First-principles data

Within r2SCAN, RhZn<sub>2</sub>Ga [No. 194] is found to have a mean Bader basin volume (Rh) of 18.8 Å³, a mean Bader basin volume (Zn) of 13.6 Å³ and a mean Bader basin volume (Ga) of 14.4 Å³. BaNi<sub>2</sub>N<sub>4</sub> [No. 65] was studied in r2SCAN, where its mean Bader basin volume (Ba) equals 26.0 Å³, its mean Bader basin volume (Ni) equals 17.1 Å³ and its mean Bader basin volume (N) equals 11.0 Å³. Hf<sub>5</sub>Ru<sub>6</sub>Zn [No. 71] was studied in r2SCAN, where its mean Bader basin volume (Hf) equals 12.6 Å³, its mean Bader basin volume (Ru) equals 19.9 Å³ and its mean Bader basin volume (Zn) equals 12.7 Å³. Within r2SCAN, CaYAgSe<sub>3</sub> [No. 11] is found to have a mean Bader basin volume (Ag) of 19.3 Å³, a mean Bader basin volume (Ca) of 14.7 Å³, a mean Bader basin volume (Y) of 15.0 Å³ and a mean Bader basin volume (Se) of 33.6 Å³. Within r2SCAN, Ba<sub>2</sub>Zn<sub>3</sub>In<sub>4</sub>Ga [No. 115] is found to have a mean Bader basin volume (Ba) of 28.0 Å³, a mean Bader basin volume (Zn) of 21.7 Å³, a mean Bader basin volume (In) of 27.9 Å³ and a mean Bader basin volume (Ga) of 23.5 Å³. Ba<sub>2</sub>Nd<sub>2</sub>Co<sub>4</sub>O<sub>11</sub> [No. 10] was studied in r2SCAN+U, where its mean Bader basin volume (Ba) equals 21.2 Å³, its mean Bader basin volume (Nd) equals 15.5 Å³, its mean Bader basin volume (Co) equals 8.2 Å³ and its mean Bader basin volume (O) equals 11.9 Å³. SrPdGa4 [Cmcm] was studied in r2SCAN, where its mean Bader basin volume (Sr) equals 17.9 Å³, its mean Bader basin volume (Pd) equals 20.9 Å³ and its mean Bader basin volume (Ga) equals 19.7 Å³. Within r2SCAN, NaScV<sub>2</sub>O<sub>7</sub> [No. 5] is found to have a mean Bader basin volume (Na) of 8.9 Å³, a mean Bader basin volume (Sc) of 8.6 Å³, a mean Bader basin volume (V) of 7.5 Å³ and a mean Bader basin volume (O) of 16.7 Å³.